Q: What does r2SCAN+rVV10 shifted to the HSE06 gap give for Cs₂LiScAt₆ (#225)?
A: The refractive index at long wavelengths is 2.15, the electronic permittivity is 4.61, the refractive index at 589 nm is 2.30, the Abbe number is 8.1, the onset of direct absorption at 1 per μm is 2.92 eV and the calculated onset above band gap is 0.13 eV.

Q: What does DFT (r2SCAN) give for ScPtSi (#62) (remark: metallic, and in good metals electrons carry most of the heat)?
A: The electronic thermal conductivity by Wiedemann Franz at 300 K is 24 W/(m K), the bulk over shear modulus is 2.39, the longitudinal sound speed is 5.28 km/s, the transverse sound speed is 2.74 km/s, the mean sound speed is 3.06 km/s, the Debye temperature is 358 K and the minimum lattice thermal conductivity is 0.92 W/(m K).

Task: estimate the r2SCAN+U result for SrCaMnTiO₆ (#28).
Answer: mean Bader charge (Sr) 1.61 e, mean Bader charge (Ca) 1.62 e, mean Bader charge (Mn) 2.02 e, mean Bader charge (Ti) 2.38 e and mean Bader charge (O) -1.27 e

Task: estimate the r2SCAN+U result for SnNbMoO₆ (#102).
Answer: electron mass (in the ab plane) 2.5 m_e and electron mass (along c) 2.1 m_e

Task: estimate the DFT (r2SCAN) result for lanthanum trialuminide (#63).
Answer: plasma frequency 2.39 eV, rms Fermi velocity 4.83 ×10⁵ m/s, resistivity times mean free path 44.2 ×10⁻¹⁶ Ω m², lowest plasma frequency 2.06 eV, highest plasma frequency 2.66 eV and resistivity times mean free path along best axis 36.0 ×10⁻¹⁶ Ω m²

Task: estimate the r2SCAN+rVV10 result for Cs₃RbH₄ (#139).
Answer: distance to the next valence band 0.05 eV

Task: estimate the DFT (r2SCAN) result for HfIrAl₂ (#63).
Answer: permittivity at 633 nm (ε1) -1.5 and permittivity at 633 nm (ε2) 20

Task: estimate the DFT (r2SCAN) result for Ni₃SnSe₂S₂ (#5).
Answer: states at the Fermi level 0.35 per eV per atom